gaseous Se(SMe)2, name: bis(methanethiolato)selenium by G0W0@ωB97X-D3(BJ)//ωB97X-D3(BJ) (remark: not checked against measurements) => ionisation energy of occupied level 9, counted from the highest, degenerate levels grouped 20.6 eV, ionisation energy of occupied level 10, counted from the highest, degenerate levels grouped 22.7 eV, ionisation energy of occupied level 11, counted from the highest, degenerate levels grouped 24.3 eV, ionisation energy of occupied level 12, counted from the highest, degenerate levels grouped 25.1 eV
gaseous CF3CF2CHF2, name: 1,1,1,2,2,3,3-heptafluoropropane by G0W0@ωB97X-D3(BJ)//ωB97X-D3(BJ) (remark: not checked against measurements) => ionisation energy of occupied level 9, counted from the highest, degenerate levels grouped 20.5 eV, ionisation energy of occupied level 10, counted from the highest, degenerate levels grouped 21.4 eV, ionisation energy of occupied level 11, counted from the highest, degenerate levels grouped 21.7 eV, ionisation energy of occupied level 12, counted from the highest, degenerate levels grouped 23.2 eV, ionisation energy of occupied level 13, counted from the highest, degenerate levels grouped 24.8 eV, ionisation energy of occupied level 14, counted from the highest, degenerate levels grouped 26.9 eV